Simulation summary

According to HSE06 (relaxed in HSE06), substitutional Cl on the O site in amorphous In-Ga-O (In:Ga = 3:1) (mean over sites) (remark: a learned potential made the glass; not checked against measurements; some sites trap no further electrons; some of its traps are shallow in r2SCAN, and may ionise in a larger cell) has a transition level ε(1+/1-) measured down from the CBM of -0.87 eV. According to HISS, O_i in a-In-Ga-Zn-O (In:Ga:Zn = 2:1:3) (at a site where it rests at charge 0 as a peroxide ion, with O bonded to Zn at 2.01 Å, Ga at 2.13 Å, Zn at 2.39 Å, and O bonded to Zn at 1.98 Å, Zn at 2.09 Å, In at 2.50 Å) (remark: a learned potential made the glass; not checked against measurements, and a related check on crystals missed; a single hole may be bound too weakly; one site in one model) has a transition level ε(0/1-) measured down from the CBM of 0.49 eV and a transition level ε(0/1-) measured from the VBM of 2.51 eV. At the hybrid DFT (HSE06) level, Cl on O's site in amorphous InGaZnO4 of low density (4.75 g/cm³) (at an O site originally bonded to Zn at 1.95 Å, Zn at 2.00 Å, Zn at 2.05 Å, In at 2.06 Å) (remark: a learned potential made the glass; not checked against measurements; one site in one model; one of its charges may have a lower form; includes a lasting rearrangement of the glass) shows a transition level ε(1+/1-) measured down from the CBM of -0.26 eV. According to DD-PBE0, an interstitial O₂ in amorphous InGaZnO_x (In:Ga:Zn = 5:1:3) (mean over sites beside voids) (remark: a learned potential made the glass; not checked against measurements, and a related check on crystals missed) has a transition level ε(0/2-) measured down from the CBM of 0.70 eV and a transition level ε(0/1-) measured down from the CBM of 0.92 eV. According to r²SCAN+rVV10 + SOC, a vacancy of B beside O on N's site in free-standing monolayer h-BN (remark: the conduction band edge is a weakly bound state; an unsure charge correction; such values missed their lab check) has a transition level ε(1-/2-) measured down from the CBM of -0.58 eV. According to hybrid DFT (HSE06), O vacancy in amorphous In–Sn–O with a cation ratio In:Sn of 9:1 (mean over 5 sites with 3 In + 1 Sn around the O site) (remark: a learned potential made the glass; not checked against measurements; the RPA puts such levels lower in energy; some of its traps are shallow in r2SCAN, and may ionise in a larger cell; leaves out sites that trap nothing; at some sites another trap is over 1 eV lower) has an E_C − ε(+2/0) after any downhill hop in each charge state of -0.95 eV. According to DFT (r2SCAN), interstitial O in amorphous In-Zn oxide (In:Zn = 5:1) (at a site where it rests at charge 0 as a peroxide ion, with O bonded to In at 2.13 Å, In at 2.21 Å, and O bonded to In at 2.14 Å, In at 2.33 Å, In at 2.63 Å) (remark: a learned potential made the glass; not checked against measurements, and a related check on crystals missed; the RPA puts such levels lower in energy; one site in one model; includes a lasting rearrangement of the glass) has a transition level ε(0/2-) measured down from the CBM of 0.21 eV. At the hybrid DFT (HSE06) level, interstitial H in amorphous In-Ge oxide (In:Ge = 5:1) (155-atom sample no. 1) (remark: a learned potential made the glass; not checked against measurements; the RPA puts such levels lower in energy; the trap may ionise in a larger cell) shows a CTL (+1/-1) depth from the CBM, most stable site at each charge of -0.74 eV. At the DFT (r2SCAN) level, an O vacancy holding one H in amorphous In-Al-Zn oxide (In:Al:Zn = 3:1:2) (mean over sites) (remark: a learned potential made the glass; not checked against measurements; the RPA puts such levels lower in energy; some of its traps are shallow in r2SCAN, and may ionise in a larger cell; at some sites another trap is over 1 eV lower) shows a transition level ε(1+/1-) measured down from the CBM of -0.81 eV and an E_C − ε(+1/-1) after any downhill hop in each charge state of -0.96 eV. According to DFT (r2SCAN), O interstitial in amorphous Ga-Zn-O (Ga:Zn = 2:1) (at a site where it rests at charge 0 as a peroxide ion, with O bonded to Ga at 1.95 Å, Zn at 2.03 Å, Ga at 2.03 Å, and O bonded to Ga at 1.99 Å, Zn at 2.22 Å) (remark: a learned potential made the glass; not checked against measurements, and a related check on crystals missed; the RPA puts such levels lower in energy; one site in one model; includes a lasting rearrangement of the glass) has a transition level ε(0/2-) measured down from the CBM of 1.49 eV. According to HISS, N on O's site in amorphous Ga-Zn oxide (Ga:Zn = 1:1) (mean over sites) (remark: a learned potential made the glass; not checked against measurements, and a related check on crystals missed; a single hole may be bound too weakly) has a transition level ε(1+/0) measured down from the CBM of 2.16 eV, a transition level ε(0/1-) measured down from the CBM of 1.53 eV, a transition level ε(1+/0) measured from the VBM of 1.70 eV and a transition level ε(0/1-) measured from the VBM of 2.34 eV. At the HSE06 (relaxed in HSE06) level, interstitial H in amorphous In-Si oxide (In:Si = 5:1) (mean over samples) (remark: a learned potential made the glass; not checked against measurements; the RPA puts such levels lower in energy; some of its traps are shallow in r2SCAN, and may ionise in a larger cell) shows a CTL (+1/-1) depth from the CBM, most stable site at each charge of -0.53 eV.